Calculated properties

1. cubic SrPbAlTaO6 (No. 216): MACE-MPA-0 (machine-learned potential) E_f -2.8 eV atom⁻¹
2. orthorhombic Ba2Ir2Zn (No. 71): WC (remark: doubtful: it includes the strain energy of another functional's geometry) E_f -0.2 eV atom⁻¹
3. cubic IrPtCuAl (No. 216): HSE06 (remark: doubtful: it includes the strain energy of another functional's geometry) E_f -0.7 eV atom⁻¹
4. K2MgSnTe4 (I-42m): vdW-DF2 E_f -0.8 eV atom⁻¹
5. tetragonal Na2NiBr5 (No. 107): r²SCAN (remark: doubtful: it relaxed to a cell whose proportions differ from the given one's by over 8%) E_f -1.1 eV atom⁻¹
6. rhombohedral In2Al2As3P (No. 160): PET-MAD-S 1.6 (machine-learned potential) E_f -0.5 eV atom⁻¹
7. trigonal ZnWF6 (No. 149): PBEsol (remark: doubtful: a missing or small moment may come from starting with too little spin, or none) E_f -2.2 eV atom⁻¹
8. Rb2NaInF6 (Fm-3m): PET-MAD-S 1.6 (machine-learned potential) E_f -3.0 eV atom⁻¹